| formula | symmetry | theory | formation energy [eV per atom] |
|---|---|---|---|
| Lu2NS | R3m | r2SCAN | -2.03 |